Calculated properties

Q: What does r2SCAN+rVV10 give for YAg(110) grown on ZnRh2O4(110) (remark: this method failed a lab check: work of separation)?
A: The work of separation is 5.26 J/m².

Q: What does r2SCAN+rVV10 give for tetragonal ZrO2(100) grown on Dy2O3(110)?
A: The work of separation is 3.19 J/m², the shortest distance across is 2.10 Å and the interface dipole is 0.950 eV.

Task: estimate the r2SCAN+rVV10 result for AgScO2(01-12) grown on GdInO3(10-10).
Answer: work of separation 1.22 J/m², shortest distance across 2.10 Å and interface dipole 1.02 eV

Q: What does r2SCAN+rVV10 give for NbRu(110) grown on Na3As(0001) (remark: this method failed a lab check: work of separation)?
A: The work of separation is 1.22 J/m².

Q: What does r2SCAN+rVV10 give for Li(100) grown on Al2TiO5(011) (remark: this method failed a lab check: work of separation)?
A: The work of separation is 1.05 J/m².

Task: estimate the r2SCAN+rVV10 result for Immm Rb2PtS2(001) on Cmc21 Y3GaO6(110).
Answer: work of separation 0.907 J/m², shortest distance across 2.69 Å and interface dipole -1.87 eV

Q: What does r2SCAN+rVV10 give for AgIn5Se8(001) grown on CdSnP2(100)?
A: The work of separation is 0.352 J/m², the shortest distance across is 2.66 Å and the interface dipole is 0.100 eV.

Q: What does r2SCAN+rVV10 give for RbHoO2(0001) grown on MgCl2(0001)?
A: The work of separation is 0.146 J/m², the shortest distance across is 3.61 Å and the interface dipole is -0.172 eV.

Q: What does r2SCAN+rVV10 give for PbTe(100) grown on 4H SiC(11-20)?
A: The work of separation is 1.03 J/m², the shortest distance across is 2.20 Å and the interface dipole is -0.906 eV.

Task: estimate the r2SCAN+rVV10 result for Xe(100) grown on InSb(100).
Answer: work of separation 0.133 J/m², shortest distance across 4.08 Å and interface dipole -0.215 eV

Task: estimate the r2SCAN+rVV10 result for Sb2Te(0001) grown on CuAl2(101), fit 3.
Answer: work of separation 0.908 J/m², shortest distance across 2.52 Å and contact potential -0.217 eV

Q: What does r2SCAN+rVV10 give for Pnnm OsP2(101) on I-42m Cu2CdSiTe4(001)?
A: The work of separation is 1.38 J/m², the shortest distance across is 2.32 Å and the interface dipole is 0.714 eV.

Task: estimate the r2SCAN+rVV10 result for R3m MoS2(0001) on Pbam PbZrO3(100).
Answer: work of separation 0.299 J/m², shortest distance across 2.90 Å and interface dipole 0.122 eV

Q: What does r2SCAN+rVV10 give for BaAl2O4(0001) grown on HgCdTe2(100) [zincblende (110)]?
A: The work of separation is 0.569 J/m², the shortest distance across is 2.31 Å and the interface dipole is -0.641 eV.

Task: estimate the r2SCAN+rVV10 result for TiN(100) grown on RbAu(110) (remark: this method failed a lab check: work of separation).
Answer: work of separation 0.620 J/m²

Task: estimate the r2SCAN+rVV10 result for Y2SiO5(11-1) grown on RuAl2(001), fit 2.
Answer: work of separation 1.21 J/m², shortest distance across 1.93 Å and interface dipole -2.09 eV

Task: estimate the r2SCAN+rVV10 result for MgTi2O5(001) grown on BiNbO4(010).
Answer: work of separation 1.39 J/m², shortest distance across 1.96 Å and interface dipole 0.0649 eV

Q: What does r2SCAN+rVV10 give for K3OI(110) grown on hexagonal CdSe(11-20)?
A: The work of separation is 0.470 J/m², the shortest distance across is 2.04 Å and the interface dipole is -2.84 eV.

Q: What does r2SCAN+rVV10 give for Rb2HgO2(101) grown on GaP(100), fit 2?
A: The work of separation is 0.813 J/m², the shortest distance across is 1.87 Å and the interface dipole is -3.42 eV.

Q: What does r2SCAN+rVV10 give for YPt2(111) grown on PdTe(0001)?
A: The work of separation is 2.61 J/m², the shortest distance across is 2.67 Å and the contact potential is -1.16 eV.

Q: What does r2SCAN+rVV10 give for BaO(100) grown on Si(110), fit 3?
A: The work of separation is 0.988 J/m², the shortest distance across is 1.63 Å and the interface dipole is -3.09 eV.

Q: What does r2SCAN+rVV10 give for Cu(111) grown on Os(0001)?
A: The work of separation is 4.21 J/m², the shortest distance across is 2.50 Å and the contact potential is -0.348 eV.

Task: estimate the r2SCAN+rVV10 result for Fm-3m Cu(100) on I4/mmm Ba2ZnN2(001) (remark: this method failed a lab check: work of separation).
Answer: work of separation 1.05 J/m²

Task: estimate the r2SCAN+rVV10 result for Nb(100) grown on MgGeP2(110) (remark: this method failed a lab check: work of separation).
Answer: work of separation 3.60 J/m²